Computed values

With r2SCAN, we obtain for an O atom (bonded to 1 In, 1 Ga and 2 Zn; 3.90 Å from the defect) at interstitial H (charge -1; as H on metal; nearest metals Zn at 1.8 Å, In at 1.8 Å, Ga at 2.5 Å, Ga at 3.1 Å and In at 3.2 Å) in amorphous oxide with a metal composition of In:Ga:Zn = 2:2:1 (remark: not checked against measurements; a learned potential made the glass; usually not the lowest form at this charge; without the cell's charged background, about 0.2 eV higher per unit of positive charge; with the core hole its sign may differ) an initial-state O 1s core-level shift (CLS) from the mean O binding energy in the defect-free film of -0.12 eV and an initial-state chemical shift of the O 1s XPS binding energy from the same atom's defect-free value of -0.21 eV.
Calculations on the aqueous oxidation of the Si-Si bond of Si(OSiH3)(SiH3)2-SiH3 (a cluster model of silicon under its native oxide) by H2O2 (3 additional explicit water molecules, 1 M etchant, stepwise oxidation) with B3LYP-D4/C-PCM (remark: this method missed its lab check) yield an increase in Gibbs energy at 25 °C across the pair of points setting the barrier in ωB97M-V of 104.1 kJ/mol.
Calculations on SiH$_{3}$(NiPr$_{2}$) adsorbed on a freestanding MoS$_{2}$ monolayer with one S vacancy per 16 top-layer S sites (molecular adsorption, coverage 0.72 nm⁻²) with r²SCAN+rVV10 yield a surface deformation energy of 0.00 eV, a distortion energy of the adsorbate, E$_{dist}$,ads of 0.02 eV, a ΔE$_{int}$ of the deformed adsorbate and slab of -0.56 eV and an adsorption energy contribution from nonlocal vdW correlation of -0.43 eV.
Calculations on the IDB* configuration of the (10-10) inversion domain boundary in zinc monoxide (P6$_{3}$mc) (image separation of 31 Å) with r2SCAN (remark: not checked against measurements; a shift away from the gap comes only from the repetition) yield a theoretical narrowing of the energy gap E$_{g}$ of 0.011 eV, a valence band maximum relative to that of the perfect crystal of 0.023 eV and a conduction band offset relative to the perfect crystal (positive upward) of 0.012 eV.